Computed values

We ran r²SCAN on CoSn2 (space group I4/mcm) and found that its lattice parameter a is 6.314 Å, its unit-cell parameter c is 5.432 Å, its density is 9.089 g/cc, its average nearest-neighbor distance is 2.716 Å, its shortest bond length from Sn to its first coordination sphere is 2.716 Å and its first-shell Sn bond distance (max.) is 3.439 Å. In experiments on it, a = 6.361, c = 5.452 Å (C16 (CuAl2 type), X-ray diffraction).
When CoMoTaTi (space group F-43m, No. 216) is calculated with r²SCAN, the lattice parameter a is 6.184 Å, the density is 10.78 g/cc and the average nearest-neighbor distance is 2.678 Å.